{"compound": "Rb3P6N11", "space_group": "P4132", "method": "DFT-HSE06", "theoretical least direct gap [eV]": 5.32, "theoretical band gap with spin-orbit coupling [eV]": 5.32}
{"compound": "RbLu(SeO4)2", "space_group": "C2/m", "method": "DFT-r2SCAN", "theoretical least direct gap [eV]": 4.76}
{"compound": "YTeI", "space_group": "Pmmn", "method": "DFT-HSE06", "theoretical least direct gap [eV]": 2.08, "theoretical band gap with spin-orbit coupling [eV]": 1.79, "theoretical least direct gap with spin-orbit coupling [eV]": 1.84}
{"compound": "Ca₃Fe₃SbSi₂O₁₄", "space_group": "P321", "method": "DFT-HSE06", "theoretical least direct gap [eV]": 4.26, "theoretical band gap with spin-orbit coupling [eV]": 4.07}
{"compound": "K₂MnSe₂S", "space_group": "P1̄", "method": "DFT-HSE06", "theoretical least direct gap [eV]": 0.97}
{"compound": "PuTa₂O₇", "space_group": "C2/m", "method": "r²SCAN+U", "theoretical least direct gap [eV]": 2.10, "theoretical band gap with spin-orbit coupling [eV]": 2.02}
{"compound": "In₃PO₄", "space_group": "P6₃", "method": "DFT-HSE06", "theoretical least direct gap [eV]": 2.20, "theoretical band gap with spin-orbit coupling [eV]": 1.16}
{"compound": "Y₂ZnCrO₆", "space_group": "P1̄", "method": "DFT-HSE06", "theoretical least direct gap [eV]": 2.31}
{"compound": "K₃PaO₄", "space_group": "Cmmm", "method": "DFT-HSE06", "theoretical least direct gap [eV]": 4.79, "theoretical band gap with spin-orbit coupling [eV]": 4.65, "theoretical least direct gap with spin-orbit coupling [eV]": 4.65}
{"compound": "(NH₄)₂S", "space_group": "Fm3̄m", "method": "DFT-HSE06", "theoretical least direct gap [eV]": 5.01, "theoretical band gap with spin-orbit coupling [eV]": 4.51}
{"compound": "YTi(PO₄)₂", "space_group": "C2", "method": "DFT-HSE06", "theoretical least direct gap [eV]": 3.46}
{"compound": "C₉H₇FeO₄", "space_group": "P1̄", "method": "DFT-HSE06", "theoretical least direct gap [eV]": 3.19, "theoretical band gap with spin-orbit coupling [eV]": 3.16}